First-principles data

[GGA-PBEsol] Pt5Cu3 [R-3m]: elastic stiffness constant C33 = 385.7 GPa, elastic stiffness constant C44 = 67.93 GPa, ν_VRH = 0.339
[GGA-PBEsol] Ba2TaO4 [I4/mmm]: elastic stiffness constant C33 = 215.1 GPa, elastic stiffness constant C44 = 39.30 GPa, ν_VRH = 0.304, longitudinal wave velocity of the polycrystalline aggregate = 5.121 km s⁻¹, aggregate shear-wave velocity VS = 2.719 km s⁻¹, elastic Debye temperature θD = 361.6 K
[GGA-PBEsol] Hf3Ti4C7 [R-3m]: elastic stiffness constant C33 = 473.8 GPa, elastic stiffness constant C44 = 193.5 GPa, ν_VRH = 0.212
[GGA-PBEsol] Mg2LaAs2 [P-3m1]: elastic stiffness constant C33 = 105.3 GPa, elastic stiffness constant C44 = 51.17 GPa, ν_VRH = 0.254, longitudinal wave velocity of the polycrystalline aggregate = 4.970 km s⁻¹, aggregate shear-wave velocity VS = 2.856 km s⁻¹, elastic Debye temperature θD = 329.4 K